Calculated properties

formula & system & functional & remark & result \\
\hline
Ti substituting for Co at the Σ3 (112)[1$\bar{1}$0] symmetric tilt boundary in fluorite CoSi$_{2}$ & 1 solute atom per 1.04 nm² & RPBE & not checked against measurements; the fracture surfaces are metastable & Rice-Wang change in the work of separation per solute atom (negative if embrittling) (solute at its most stable site on either fracture surface) -1.23 eV \\
Sn at the Cu(001)/TiN(001) coincidence interface & one impurity atom per 0.83 nm², near-coincidence match of 13:9 surface cells, in-plane rotation 33.7°, misfit accommodated by straining TiN 1.5% and 1.5% & PBEsol & the same calculation in r2SCAN missed its lab check; an idealized interface, with no sites tried inside the TiN & Rice-Wang change in the work of separation per solute atom (negative if embrittling) (solute on the Cu fracture surface) -0.77 eV \\
Pd at the (21-31) twin boundary in hcp Ru & one solute atom per 0.93 nm² & PBEsol & only its sign in r2SCAN was checked against measurements & Rice-Wang change in the work of separation per solute atom (negative if embrittling) (solute at its most stable site on either fracture surface) -0.93 eV \\
Mn substituting for Ni at the Σ5 (310)[001] symmetric tilt grain boundary in fluorite NiSi2 & one solute atom per 0.92 nm² & RPBE & not checked against measurements; the fracture surfaces are metastable; the cut leaves faces that lie above the crystal's plain ones & Rice-Wang change in the work of separation per solute atom (negative if embrittling) (solute at its most stable site on either fracture surface) 0.21 eV \\
B at the Cu/rock-salt TaN coincidence interface (Cu(111) ∥ TaN(111), Ta-terminated) & one impurity atom per 0.72 nm², near-coincidence match of 13:9 surface cells, in-plane rotation 13.9°, misfit accommodated by straining TaN -2.3% and -2.3% & RPBE & the same calculation in r2SCAN missed its lab check; an idealized interface, with no sites tried inside the TaN; the partner has distorted; the conductor would break within itself first & Rice-Wang change in the work of separation per solute atom (negative if embrittling) (solute on the TaN fracture surface) -0.25 eV \\
C atom replacing Si at the coincident-lattice interface between tetragonal MoSi$_{2}$(110) and the (0001) face of Ru & area per solute 1.24 nm², surface cell ratio 7:19, relative rotation 4.2°, residual Ru strain 1.6% / 1.3% & PBEsol & the same calculation in r2SCAN missed its lab check; an idealized interface, with no sites tried inside the Ru; the conductor would break within itself first & Rice-Wang change in the work of separation per solute atom (negative if embrittling) (solute on the MoSi2 fracture surface) 0.00 eV \\
carbon at the coincidence-lattice interface between the (0001) face of Ru and the (001) face of TiN & one impurity atom per 1.01 nm², near-coincidence match of 16:11 surface cells, in-plane rotation 4.3°, misfit accommodated by straining TiN 3.1% and -0.2% & r²SCAN & this method missed its lab check; an idealized interface, with no sites tried inside the TiN & Rice-Wang change in the work of separation per solute atom (negative if embrittling) (solute on the Ru fracture surface) -0.74 eV \\
S segregant at the Σ11 (113)[1$\bar{1}$0] STGB in fcc Ag & 1 solute atom per 0.70 nm² & PBEsol & only its sign in r2SCAN was checked against measurements & Rice-Wang change in the work of separation per solute atom (negative if embrittling) (solute at its most stable site on either fracture surface) -1.28 eV \\
W in place of Ti at the coincidence-lattice heterointerface of C54 TiSi$_{2}$(001) and Ru(0001) & one solute per 0.79 nm² of interface, 1:3 commensurate surface cells, twist angle 29.9°, in-plane strains of 2% and 1.4% in Ru, axes chosen so that a < b < c & RPBE & the same calculation in r2SCAN missed its lab check; an idealized interface, with no sites tried inside the Ru; the conductor would break within itself first & Rice-Wang change in the work of separation per solute atom (negative if embrittling) (solute on the TiSi2 fracture surface) 0.00 eV \\
Al-site S at the coincidence interface of IrAl(110) on O-terminated α-quartz SiO$_{2}$(0001) & one impurity atom per 1.27 nm², near-coincidence match of 10:6 surface cells, in-plane rotation 0°, misfit accommodated by straining SiO$_{2}$ 1.4% and -0.6% & PBEsol & the same calculation in r2SCAN missed its lab check; an idealized interface, with no sites tried inside the SiO2; the partner has distorted; the conductor would break within itself first; the fracture surfaces are metastable; the bare oxygen-rich face may have a lower form & Rice-Wang change in the work of separation per solute atom (negative if embrittling) (solute on the IrAl fracture surface) -3.15 eV \\
Ar at the Σ17 (530)[001] symmetric tilt grain boundary in bcc Mo & one solute atom per 0.87 nm² & PBEsol & only its sign in r2SCAN was checked against measurements & Rice-Wang change in the work of separation per solute atom (negative if embrittling) (solute at its most stable site on either fracture surface) -6.30 eV \\
C54 TiSi$_{2}$(001)/bilayer-graphene coincidence interface with P at a substitutional Ti site & coverage one atom per 0.59 nm², 1:4 matching of surface cells, rotation 0.1°, graphene strain -2.8% and -3.4%, lattice setting a ≤ b ≤ c & rev-vdW-DF2 & the same calculation in r2SCAN missed its lab check; an idealized interface, with no sites tried inside the graphene; may depend strongly on the coverage; the fracture surfaces are metastable & Rice-Wang change in the work of separation per solute atom (negative if embrittling) (solute on the TiSi2 fracture surface) -0.49 eV \\
tungsten on the aluminum sublattice at the (113)[1$\bar{1}$0] symmetric tilt CSL boundary (Σ = 11) in the L1_2 phase of Al$_{3}$Sc & 1 solute atom per 1.11 nm² & r²SCAN & not checked against measurements & Rice-Wang change in the work of separation per solute atom (negative if embrittling) (solute at its most stable site on either fracture surface) 0.31 eV; change in the work of separation per area (solute at its most stable site on either fracture surface) 0.04 J/m²; free-surface segregation energy from a substitutional site in bulk Al3Sc (negative if bound) (solute at its most stable site on either fracture surface) 0.14 eV \\
copper at the coherent interface between Rh(111) and Ru(0001) & area per solute 0.75 nm², surface cell ratio 1:1, relative rotation 0°, residual Ru strain -0.6% / -0.6% & r²SCAN & this method missed its lab check; an idealized interface, with no sites tried inside the Ru; the host has moments that may be an artifact; the conductor would break within itself first & Rice-Wang change in the work of separation per solute atom (negative if embrittling) (solute on the Rh fracture surface) -0.30 eV; change in the work of separation per area (solute on the Rh fracture surface) -0.06 J/m² \\
Ge at the fcc Ir Σ5 (310)[001] symmetric tilt GB & 1 solute atom per 0.94 nm² & r²SCAN & only its sign was checked against measurements & Rice-Wang change in the work of separation per solute atom (negative if embrittling) (solute at its most stable site on either fracture surface) -1.81 eV; change in the work of separation per area (solute at its most stable site on either fracture surface) -0.31 J/m² \\
B in place of Si at the coincidence heterointerface of tetragonal WSi$_{2}$(110) and Si-terminated zinc-blende (3C) SiC(111) & one impurity atom per 0.71 nm², near-coincidence match of 4:9 surface cells, in-plane rotation 0.2°, misfit accommodated by straining SiC -1.7% and -2.5% & RPBE & the same calculation in r2SCAN missed its lab check; an idealized interface, with no sites tried inside the SiC; includes a transfer of charge that parted faces wouldn't have & Rice-Wang change in the work of separation per solute atom (negative if embrittling) (solute on the SiC fracture surface) -1.17 eV \\